First-principles data

DFT-PBEsol predicts that tetragonal CoNiAl2 [P4/mmm, tetragonal] (4.5 GPa) (remark: without LO-TO splitting) has a highest-frequency Γ mode without LO–TO splitting of 400 cm-1.
PET-OMAD-S (machine-learned potential) gives orthorhombic Cd4SSe2Te [Pmm2, orthorhombic] (+1% uniaxial deformation along [010]) a strain energy of 0.423 meV/atom and an axial stress under uniaxial loading (tensile positive) of 0.469 GPa.
DFT (LDA) gives tetragonal Cu2Fe2AsSb [P4mm, tetragonal] a magnetization M of 0.70 μ_B/atom.
DFT-PBEsol predicts that Al3In [I4/mmm] (-1% biaxial strain in the (001) plane) (remark: doubtful: the k-mesh, or the interpolation on it, may be too coarse) has a lowest optical-branch frequency at the BZ center (negative for an imaginary mode) of 122.5 cm-1.
HSEsol gives orthorhombic Sr2InMnO5F [Pmmm, orthorhombic] (remark: not the ground state) a largest atomic spin magnetic moment of 2.600 μ_B.
PET-OMAD-S (machine-learned potential) gives Ba2ZrSnO6 [P4/mmm] (+1.5% biaxial strain in the (100) plane) an atomic volume of 14.7 Å³ per atom.
SevenNet-l3i5 (machine-learned potential) predicts that rhombohedral CdZnS2 [R3m, rhombohedral] has an atomic volume of 23.1 Å³ per atom.
DFT-r2SCAN predicts that tetragonal YCd4AsO4 [P4/mmm, tetragonal] has a C33 of 142.1 GPa, a C44 of 33.45 GPa, a Poisson's ratio (Hill) of 0.323, a polycrystalline longitudinal sound velocity of 4.686 km s⁻¹, a transverse acoustic velocity v_T in polycrystalline form of 2.395 km s⁻¹ and an elastic-constant Debye temperature T_D of 311.6 K.
DFT-PBEsol gives monoclinic In3AlO6 [Cm, monoclinic] a calculated density of 6.108 g/cm^3, an average nearest-neighbor distance of 1.956 Å, an a of 12.95 Å, a b-axis length of 3.275 Å and a lattice parameter c of 6.049 Å.
PBE+D3(BJ) predicts that hexagonal ReSSe [P63mc, hexagonal] has a lowest optical-branch frequency at the BZ center (negative for an imaginary mode) of 24.78 cm-1.
DFT (LDA) predicts that trigonal NbMoN2 [P-3m1, trigonal] (+1% equibiaxial strain in (11-20)) has a DOS near E_F (about ±0.2 eV) of 0.406 states/eV per atom.
DFT-PBE gives orthorhombic BiInS2Te [Imm2, orthorhombic] (1 GPa) an a of 7.341 Å, a b-axis length of 7.465 Å, a lattice parameter c of 12.41 Å, a calculated density of 5.035 g/cm^3, an average nearest-neighbor distance of 2.625 Å and a minimum first-shell coordination distance d_min of S of 2.516 Å.